Computed values

[ωB97M(2) with measured sublimation enthalpies] reaction MoO2Cl2(g) + 4 CH3OH(g) → Mo(s) + 4 CO(g) + 5 H2(g) + 2 HCl(g) + 2 H2O(g) (remark: the same calculation in ωB97M-V missed its lab check): reaction enthalpy at 298 K = 3.73 eV
[ωB97M-V with measured sublimation enthalpies and rev-vdW-DF2's formation energy of the solid] reaction 31 NiCp(NO)(g) + 31 SiHCl3(g) + 105 H2(g) → Ni31Si12(s) + 31 CpH(g) + 19 SiCl2(g) + 55 HCl(g) + 31 NH3(g) + 31 H2O(g) (remark: this method missed its lab check): reaction enthalpy at 298 K = -92.10 eV